Simulation summary

formula & case & theory & remark & smallest Ga-Mo spacing around the Ga solute [Å] & smallest Ga-Ti spacing around the Ga solute [Å] & smallest Ga-N spacing around the Ga solute [Å] & Bader charge of the Ga solute [e] & atomic volume of the Ga solute (Voronoi) [Å^3] \\
\hline
Ga at the coincidence interface of Mo(110) with TiN(001) & most stable site, one solute atom per 0.84 nm², matched at 12:10 surface cells, rotated by 26.2°, TiN strained by -1.9% and -4.1% & r2SCAN & an idealized interface, with no sites tried inside the TiN & 2.50 & 2.55 & 3.37 & -0.76 & 13.6 \\